Nb4Mo2SiGe3 [#38] | SCAN (remark: doubtful: it includes the strain energy of another functional's geometry) | Nb2MoSi2–Nb2MoGe2 mixing energy (P4/mbm endmembers as reference): 1.456 meV/atom